Computed values

We ran strained cells' stresses (r²SCAN+U+rVV10) on CuGaCl4 (copper gallium chloride) (P-42c) (temperature: 300, bands: hse06, carriers: electrons, doping: 19) and found that its longitudinal modulus, as AMSET was given it is 31 GPa.
When a (201) slab of Ta2BeB2 (tantalum beryllium boride) (P4/mbm) is calculated with r2SCAN, the work function is 4.80 eV.